DFT results

When the Ru(0001)/β-Si3N4(0001) CSL heterointerface containing N (solute coverage 1 atom per 1.58 nm², 25:3 coincidence cell, 30° rotation, Si3N4 strained 2.6% and 2.6%) is calculated with DFT-r2SCAN (remark: not checked against measurements; an idealized interface, with no sites tried inside the Si3N4; the fracture surfaces are metastable; includes a transfer of charge that parted faces wouldn't have), the energy to move a solute from an interstitial site in bulk Ru to the Si3N4 fracture surface (negative if bound) is -0.71 eV.